| Compound | Case | Method | Remark | Result |
|---|---|---|---|---|
| iridium (100) surface, bare before adsorption, with 3.4 × 10¹⁴ Cl atoms/cm² adsorbed | reaction 1/2 Cl2(g) → Cl(surface), surface area of 1.18 nm² per cell | RPBE//r²SCAN+rVV10 | r2SCAN+rVV10 missed its lab check | mean ΔE_rxn from zero up to this coverage -1.59 eV; interval-averaged reaction energy (coverage from 0.9/nm² to the current coverage) -1.59 eV |
| α-quartz SiO2(0001) with 9.7 F per nm², after adsorption of 2.8 HF per nm² | reaction HF(g) → HF(surface, split or whole), surface area of 1.44 nm² per cell | rev-vdW-DF2//r²SCAN+rVV10 | not checked against measurements; a rebuilt layer, which a real surface needn't reach | mean ΔE_rxn from zero up to this coverage -0.50 eV; interval-averaged reaction energy (coverage from 1.4/nm² to the current coverage) -0.55 eV |
| Ge(111), with one H on each top Ge atom, after replacing 4.8 H per nm² by F | reaction H(surface) + 1/2 F2(g) → F(surface) + 1/2 H2(g), 1.25 nm² cell | RPBE//r²SCAN+rVV10 | r2SCAN+rVV10 missed its lab check on metals | mean ΔE_rxn from zero up to this coverage -2.95 eV |
| restructured form of adsorbate-free C54-TiSi2(001) after adsorbing 7.7 I per nm² | reaction 1/2 I2(g) → I(surface), surface area of 1.57 nm² per cell | r²SCAN+rVV10 | not checked against measurements; a rebuilt layer, which a real surface needn't reach | mean ΔE_rxn from zero up to this coverage -1.62 eV; interval-averaged reaction energy (coverage from 5.1/nm² to the current coverage) -0.67 eV |